Simulation summary

[ωB97X-D3(BJ)] gaseous MnEt(CO)4⁺, doublet, cation of: tetracarbonyl(ethyl)manganese: length of the shortest bond between central Mn and ligand C = 1.911 Å, longest Mn–C distance from the central atom to a ligand = 2.026 Å, narrowest C–Mn–C angle = 85 °, max. bond angle C-Mn-C = 177 °